formula & system & functional & remark & result \\
\hline
hydroxylated (101) face of α-cristobalite (SiO$_{2}$) bearing 4.9 Q³ silanols per nm² & etch step (*O)3SiF + HCl(g) + H2O(g) → (*O)2SiClF + *OH + H2O(g) (HCl breaking the Si-O back bond, with H2O as the proton's relay), simulation cell of 1.63 nm² & RPBE//r2SCAN+rVV10 & r2SCAN+rVV10 missed its lab check on barriers & energy of the transition state with respect to the infinitely separated reactants 1.48 eV; E$_{a}$,rev (from adsorbed products) 0.47 eV \\
intermediate in the aqueous cleavage of the Si-Si bond of SiF-Si at a corner of a ten-atom cage cut from silicon and capped with H, as on a (111) face (a cluster model of silicon) by water & 3 further explicit waters, in pure water, associative path; at this point: adduct & ωB97M-V/SMD//B3LYP-D4 & - & Si–Si(leaving group) Wiberg bond index 0.93; IAO partial charge of the central Si 0.77 e; net atomic charge of the leaving Si from IAO population analysis 0.18 e; bond order (Wiberg) of the new Si–O linkage 0.55 \\